[r²SCAN+rVV10] Cd(CH4N2S)2(SCN)2·2H2O (space group P-1): density-of-states mass of conduction electrons = 4.3 m₀, Nc at 300 K = 2.2e+20 cm^-3, CB1–CB2 separation = 0.36 eV, mh = 6.7 m₀, mdh* = 7.0 m₀, effective valence band density of states (300 K) = 4.7e+20 cm^-3
[r2SCAN] PuBe4H12 (space group Im-3): density-of-states mass of conduction electrons = 4.5 m₀, Nc at 300 K = 2.4e+20 cm^-3, energy separation to the next conduction band of the same spin = 0.12 eV, mh = 12 m₀, mdh* = 11 m₀, effective valence band density of states (300 K) = 9.4e+20 cm^-3
[r2SCAN] AgAsO2 (space group C2): density-of-states mass of conduction electrons = 2.5 m₀, Nc at 300 K = 1e+20 cm^-3, CB1–CB2 separation = 0.55 eV, mh = 1.9 m₀, mdh* = 3.1 m₀, effective valence band density of states (300 K) = 1.4e+20 cm^-3
[r²SCAN+rVV10] BaAg2Se2 (space group P-3m1): density-of-states mass of conduction electrons = 0.16 m₀, Nc at 300 K = 1.5e+18 cm^-3, CB1–CB2 separation = 1.40 eV, mh = 0.64 m₀, mdh* = 1.2 m₀, effective valence band density of states (300 K) = 3.3e+19 cm^-3
[r²SCAN+rVV10] NaTlCe2Te4 (space group P2/m): density-of-states mass of conduction electrons = 12 m₀, Nc at 300 K = 9.9e+20 cm^-3, energy separation to the next conduction band of the same spin = 0.00 eV, exchange splitting between the conduction band minima of the two spin channels = 0.35 eV, mdh* = 17 m₀, effective valence band density of states (300 K) = 1.8e+21 cm^-3
[r²SCAN+U+rVV10] C2H9CoNO7P2 (space group P-1): density-of-states mass of conduction electrons = 25 m₀, Nc at 300 K = 3.2e+21 cm^-3, energy separation to the next conduction band of the same spin = 0.02 eV, mdh* = 18 m₀, effective valence band density of states (300 K) = 1.9e+21 cm^-3, energy separation to the next valence band of the same spin = 0.12 eV
[r²SCAN+rVV10] CsGeSb (space group P3m1): density-of-states mass of conduction electrons = 0.75 m₀, Nc at 300 K = 1.6e+19 cm^-3, CB1–CB2 separation = 1.33 eV, mh = 0.19 m₀, mdh* = 0.67 m₀, effective valence band density of states (300 K) = 1.4e+19 cm^-3
[r²SCAN+rVV10] CrSe2 (space group P63/mmc): density-of-states mass of conduction electrons = 4.4 m₀, Nc at 300 K = 2.3e+20 cm^-3, energy separation to the next conduction band of the same spin = 0.00 eV, mh = 1.1 m₀, mdh* = 2.9 m₀, effective valence band density of states (300 K) = 1.3e+20 cm^-3
[r2SCAN] CuAuSeS3 (space group P2_1/m): density-of-states mass of conduction electrons = 1.1 m₀, Nc at 300 K = 2.8e+19 cm^-3, CB1–CB2 separation = 0.75 eV, mh = 0.83 m₀, mdh* = 1.4 m₀, effective valence band density of states (300 K) = 4e+19 cm^-3
[r2SCAN] Cd3SnS2F6 (space group C2/m): density-of-states mass of conduction electrons = 0.33 m₀, Nc at 300 K = 4.8e+18 cm^-3, CB1–CB2 separation = 2.69 eV, mh = 2.5 m₀, mdh* = 6.4 m₀, effective valence band density of states (300 K) = 4.1e+20 cm^-3
[r²SCAN+rVV10] CsBi (space group P2_1/c): density-of-states mass of conduction electrons = 0.77 m₀, Nc at 300 K = 1.7e+19 cm^-3, CB1–CB2 separation = 0.04 eV, mh = 0.76 m₀, mdh* = 1.2 m₀, effective valence band density of states (300 K) = 3.2e+19 cm^-3
[r2SCAN] La8InAl7O24 (space group Pm-3m): density-of-states mass of conduction electrons = 0.96 m₀, Nc at 300 K = 2.3e+19 cm^-3, CB1–CB2 separation = 0.00 eV, mh = 1.7 m₀, mdh* = 6.2 m₀, effective valence band density of states (300 K) = 3.9e+20 cm^-3
[r2SCAN] Ba2AlNbO6 (space group Fm-3m): density-of-states mass of conduction electrons = 7.5 m₀, Nc at 300 K = 5.1e+20 cm^-3, CB1–CB2 separation = 0.00 eV, mh = 2.0 m₀, mdh* = 6.7 m₀, effective valence band density of states (300 K) = 4.3e+20 cm^-3
[r²SCAN+rVV10] SrAg2Te2 (space group P-3m1): density-of-states mass of conduction electrons = 0.15 m₀, Nc at 300 K = 1.4e+18 cm^-3, CB1–CB2 separation = 0.67 eV, mh = 0.49 m₀, mdh* = 0.90 m₀, effective valence band density of states (300 K) = 2.1e+19 cm^-3
[r²SCAN+rVV10] Cs5SbS4F2 (space group Amm2): density-of-states mass of conduction electrons = 1.0 m₀, Nc at 300 K = 2.6e+19 cm^-3, CB1–CB2 separation = 1.27 eV, mh = 36 m₀, mdh* = 16 m₀, effective valence band density of states (300 K) = 1.7e+21 cm^-3
[r²SCAN+rVV10] Ca2SeCl2 (space group R-3m): density-of-states mass of conduction electrons = 2.1 m₀, Nc at 300 K = 7.6e+19 cm^-3, CB1–CB2 separation = 1.32 eV, mh = 1.5 m₀, mdh* = 3.8 m₀, effective valence band density of states (300 K) = 1.8e+20 cm^-3
[r2SCAN] KBeH3 (space group P2_1/c): density-of-states mass of conduction electrons = 1.4 m₀, Nc at 300 K = 4.1e+19 cm^-3, CB1–CB2 separation = 0.08 eV, mh = 1.2 m₀, mdh* = 1.3 m₀, effective valence band density of states (300 K) = 3.6e+19 cm^-3
[r2SCAN] Cu2ZnSiSe2S2 (space group C2): density-of-states mass of conduction electrons = 0.19 m₀, Nc at 300 K = 2.1e+18 cm^-3, CB1–CB2 separation = 0.73 eV, mh = 0.94 m₀, mdh* = 1.7 m₀, effective valence band density of states (300 K) = 5.5e+19 cm^-3
[r2SCAN] RbNaNiP2 (space group Cmcm): density-of-states mass of conduction electrons = 3.8 m₀, Nc at 300 K = 1.9e+20 cm^-3, CB1–CB2 separation = 0.00 eV, mh = 0.99 m₀, mdh* = 2.5 m₀, effective valence band density of states (300 K) = 1e+20 cm^-3
[r²SCAN+rVV10] K3Pr2AcSe6 (space group C2/m): density-of-states mass of conduction electrons = 1.2 m₀, Nc at 300 K = 3.4e+19 cm^-3, CB1–CB2 separation = 0.33 eV, mh = 0.94 m₀, mdh* = 1.6 m₀, effective valence band density of states (300 K) = 5.3e+19 cm^-3
[r²SCAN+rVV10] Rb2YNpSe4 (space group P2/m): density-of-states mass of conduction electrons = 0.73 m₀, Nc at 300 K = 1.6e+19 cm^-3, energy separation to the next conduction band of the same spin = 0.00 eV, exchange splitting between the conduction band minima of the two spin channels = 0.22 eV, mh = 0.91 m₀, mdh* = 1.6 m₀
[r²SCAN+rVV10] Ba3PbBr8 (space group I4/mmm): density-of-states mass of conduction electrons = 3.9 m₀, Nc at 300 K = 1.9e+20 cm^-3, CB1–CB2 separation = 0.21 eV, mh = 1.1 m₀, mdh* = 3.5 m₀, effective valence band density of states (300 K) = 1.6e+20 cm^-3
[r²SCAN+rVV10] K2HBr (space group Pnma): density-of-states mass of conduction electrons = 1.0 m₀, Nc at 300 K = 2.6e+19 cm^-3, CB1–CB2 separation = 0.00 eV, mh = 3.5 m₀, mdh* = 4.8 m₀, effective valence band density of states (300 K) = 2.6e+20 cm^-3
[r2SCAN] BaBeUN3 (space group P21/m): density-of-states mass of conduction electrons = 1.2 m₀, Nc at 300 K = 3.4e+19 cm^-3, energy separation to the next conduction band of the same spin = 0.02 eV, mh = 40 m₀, mdh* = 17 m₀, effective valence band density of states (300 K) = 1.7e+21 cm^-3
[r²SCAN+rVV10] PbScInCl6 (space group P312): density-of-states mass of conduction electrons = 12 m₀, Nc at 300 K = 1.1e+21 cm^-3, CB1–CB2 separation = 0.00 eV, mh = 2.0 m₀, mdh* = 2.3 m₀, effective valence band density of states (300 K) = 8.7e+19 cm^-3
[r2SCAN] Rb2SrP2O6 (space group C2/m): density-of-states mass of conduction electrons = 0.62 m₀, Nc at 300 K = 1.2e+19 cm^-3, CB1–CB2 separation = 1.03 eV, mh = 1.6 m₀, mdh* = 1.7 m₀, effective valence band density of states (300 K) = 5.8e+19 cm^-3
[r²SCAN+rVV10] Na3Tm2BiSe6 (space group C2/m): density-of-states mass of conduction electrons = 1.1 m₀, Nc at 300 K = 3e+19 cm^-3, CB1–CB2 separation = 0.08 eV, mh = 1.3 m₀, mdh* = 5.0 m₀, effective valence band density of states (300 K) = 2.8e+20 cm^-3
[r2SCAN] ZnIrSbO6 (space group P42nm): density-of-states mass of conduction electrons = 7.1 m₀, Nc at 300 K = 4.7e+20 cm^-3, energy separation to the next conduction band of the same spin = 0.00 eV, mh = 1.9 m₀, mdh* = 5.9 m₀, effective valence band density of states (300 K) = 3.6e+20 cm^-3
[r2SCAN] VTe4O12 (space group P1): density-of-states mass of conduction electrons = 2.5 m₀, Nc at 300 K = 9.8e+19 cm^-3, energy separation to the next conduction band of the same spin = 0.32 eV, mdh* = 21 m₀, effective valence band density of states (300 K) = 2.4e+21 cm^-3, energy separation to the next valence band of the same spin = 0.81 eV
[r²SCAN+rVV10] PuHCl6 (space group C2/c): density-of-states mass of conduction electrons = 21 m₀, Nc at 300 K = 2.5e+21 cm^-3, energy separation to the next conduction band of the same spin = 0.00 eV, exchange splitting between the conduction band minima of the two spin channels = 0.70 eV, mh = 10 m₀, mdh* = 8.2 m₀
[r2SCAN] K2PdH2F8 (space group P2_1/c): density-of-states mass of conduction electrons = 10 m₀, Nc at 300 K = 8.2e+20 cm^-3, CB1–CB2 separation = 0.00 eV, mh = 12 m₀, mdh* = 19 m₀, effective valence band density of states (300 K) = 2.1e+21 cm^-3
[r²SCAN+rVV10] C21H13N3O2 (space group P-1): density-of-states mass of conduction electrons = 7.8 m₀, Nc at 300 K = 5.4e+20 cm^-3, CB1–CB2 separation = 0.17 eV, mh = 8.8 m₀, mdh* = 7.4 m₀, effective valence band density of states (300 K) = 5.1e+20 cm^-3